Computed values

Task: estimate the r2SCAN meta-GGA result for the (010) surface of Sc6Sb5Se (C2/m) (12.2 Å film).
Answer: work function 4.20 eV

Q: What does r²SCAN+D3(BJ) give for a freestanding sheet of ZrTi₂Se₆ (C2/m, no. 12) (2-layer)?
A: The work function is 5.50 eV.

Task: estimate the BLYP result for a (110) film of LaPt (about 13 Å thick, with Sc for the outermost La).
Answer: work function 3.38 eV

Q: What does r²SCAN+rVV10 give for a freestanding sheet of PtPdTe₃S (P3m1, no. 156) (1-layer slab) (remark: doubtful)?
A: The work function is 4.37 eV.

Q: What does DFT (PBEsol) give for the (311) surface plane of antifluorite magnesium silicide (5.7 Å slab)?
A: The work function is 4.32 eV.

Q: What does DFT (PBEsol) give for the (101̄0) surface plane of Nb₄V₂Mo₃ (P3̄m1, no. 164) (7.8 Å slab)?
A: The work function is 3.92 eV.

Q: What does TASK give for the (100) surface of CaIrB (C2/m) (3.5 Å film)?
A: The work function is 3.46 eV.

Q: What does HSE12s give for the (10-10) surface of Sr3PtGa3Ge2 (P-62m) (6.2 Å film)?
A: The work function is 3.05 eV.

Q: What does DFT (PBEsol) give for the (101) surface plane of Fe₅Pt₃Pd₂ (P4/mmm, no. 123) (10.6 Å slab)?
A: The work function is 4.67 eV.

Q: What does vdW-DF3-opt1 give for the (110) surface plane of ordered W₀.₅Mo₀.₅Ge₂ (P4/mmm, no. 123) (4.7 Å slab)?
A: The work function is 4.75 eV.

Q: What does TM give for the (001) surface of TiCoGa2 (Cmcm) (9.2 Å film)?
A: The work function is 4.30 eV.

Q: What does vdW-DF-cx give for the (11-20) surface of IrCo2Ag (R-3m) (6.6 Å film)?
A: The work function is 4.27 eV.

Task: estimate the DFT (PBEsol) result for the (110) surface plane of RuNbO₄ (I4₁md, no. 109) (4.8 Å slab) (remark: doubtful).
Answer: work function 6.43 eV

Q: What does r2SCAN meta-GGA give for the (110) surface plane of B19 TiPt (Pmma, no. 51) (4.7 Å slab)?
A: The work function is 4.65 eV.

Q: What does HSE06 hybrid DFT give for the (100) surface plane of LaPtGe₃ (P2/m, no. 10) (12.7 Å slab)?
A: The work function is 4.13 eV.

Q: What does DFT-LDA give for the (100) surface of VSiSb (P4/nmm) (5.3 Å film)?
A: The work function is 4.75 eV.

Q: What does r2SCAN meta-GGA give for a film with its surfaces parallel to the (0001) planes of VCo₃ (thickness ≈ 14 Å, Fe substituted for the outermost Co) (remark: doubtful)?
A: The work function is 5.15 eV.

Task: estimate the DFT (PBEsol) result for the (100) surface plane of CoPt₂Ni (I4/mmm, no. 139) (3.8 Å slab).
Answer: work function 5.46 eV

Q: What does HSE06 hybrid DFT give for the (001) surface plane of PdAu₂Cu₂Zn₂ (C2/m, no. 12) (6.3 Å slab)?
A: The work function is 4.56 eV.

Q: What does DFT (PBEsol) give for the (110) surface of LuFeNO (P4/mmm) (9.2 Å film)?
A: The work function is 3.08 eV.

Task: estimate the r2SCAN meta-GGA result for the (100) surface plane of CaCu₂Zn₂ (I4/mmm, no. 139) (8.2 Å slab).
Answer: work function 3.71 eV

Q: What does HSE06 hybrid DFT give for the (100) surface plane of orthorhombic SrCuO₂ (7.2 Å slab)?
A: The work function is 2.12 eV.

Q: What does r2SCAN meta-GGA give for the (110) surface plane of RhZnSb (F4̄3m, no. 216) (12.8 Å slab)?
A: The work function is 4.60 eV.

Task: estimate the AM05 result for the (101̄0) surface plane of TaWCo₄ (P3̄m1, no. 164) (12.1 Å slab).
Answer: work function 4.00 eV

Q: What does DFT (PBEsol) give for the (001) surface plane of Ba₂Sr₆Ca (C2/m, no. 12) (11.9 Å slab)?
A: The work function is 2.33 eV.

Task: estimate the BEEF-vdW result for a film with its surfaces parallel to the (110) planes of MnFeAl₂ (thickness t ≈ 8 Å).
Answer: work function 4.76 eV

Q: What does HSE06 hybrid DFT give for the (100) surface plane of Au₂GeSb (Pmmn, no. 59) (12.5 Å slab)?
A: The work function is 4.54 eV.

Task: estimate the r2SCAN meta-GGA result for the (101̄0) surface plane of Sr₃AuIn₃Ge₂ (P6̄2m, no. 189) (6.5 Å slab).
Answer: work function 3.11 eV

Q: What does HSE06 hybrid DFT give for the (100) surface plane of CaGa₂Sn (Pnma, no. 62) (10.7 Å slab)?
A: The work function is 3.70 eV.

Task: estimate the BEEF-vdW result for the (010) surface of Mg5La6Ag (Cmmm) (16.5 Å film).
Answer: work function 3.31 eV

Q: What does r2SCAN meta-GGA give for the (110) surface of Sc3Rh2Al (P4/mmm) (9.1 Å film)?
A: The work function is 3.96 eV.

Task: estimate the HSE06 hybrid DFT result for the (001) surface plane of Ta₂Nb₂Mn (I4/mmm, no. 139) (8.1 Å slab).
Answer: work function 4.16 eV